DFT results

We ran optB88-vdW//r2SCAN+rVV10 on tetrakis(dimethylamido)hafnium adsorbed on a full inhibitor layer of aniline (bound by aniline + OH* → C6H6N* + H2O; 4.3 per nm²), less one molecule per cell, on a-InGaZnO<sub>4</sub> slab with 6.9 surface OH per nm² (1.16 nm² cell) (remark: not checked against measurements; one patch of a glass that a learned potential made; the slab has a lower form) and found that its non-dissociative adsorption energy (negative if bound) is -1.17 eV.

We ran transition-state theory on rev-vdW-DF2//r2SCAN+rVV10 on the reaction OH* + Si(OH)(OtBu)3 → C12H27O4Si* + H2O (Si(OH)(OtBu)3 = tris(tert-butoxy)(hydroxy)silane) on methylated a-SiO<sub>2</sub> representing SiOCH, with surface densities of 2.8 nm⁻² for Si-CH<sub>3</sub> and 1.4 nm⁻² for OH (1.45 nm² cell, gas at 10 Pa) (remark: this method missed its lab check on sticking probabilities; one patch of a glass that a learned potential made; the slab may have a lower form; with estimated vibrations) and found that its log10 of net reaction events per site per second at 150 °C, disregarding competing reactions is -9.6, its log10 of net reaction events per site per second at 250 °C, disregarding competing reactions is -8.6, its log10 of net reaction events per site per second at 350 °C, disregarding competing reactions is -7.9 and its log10 of net reaction events per site per second at 450 °C, disregarding competing reactions is -7.4.

When a Cl atom (bonded to Hf of the surface) of reacted SiMe3Cl (split into C3H9Si (on O) and Cl (on Hf)) on fluorinated (001)-oriented m-HfO<sub>2</sub> slab with 7.6 bridge-bonded F atoms per nm² (coverage 0.95 per nm²) is calculated with r2SCAN ΔSCF on r2SCAN+rVV10 geometries (remark: its lab check passed, but had no case like this; one of several forms of this termination; the surface is metastable, as it has a lower form; other products may be lower), the Cl 2p3/2 core-electron binding energy (CEBE) from the adsorbate-free substrate's vacuum level on a scale anchored to one measured line is 203.62 eV.

We ran PBEsol on the band of the twist of CH2 bonded to C and N (the higher in wavenumber of 2 such; 2 modes per cell) at the reacting site after the step O-H* + Hf(NEtMe)4 → O-Hf(NEtMe)3* + HNEtMe on Si(100)-(2×1), with one OH and one H on each dimer, and every OH on the same side of the row (1.2 nm² cell) (remark: not checked against measurements; the product may have lower forms; rough, from few k-points) and found that its IR intensity per cell summed over both in-plane directions is 25 km/mol.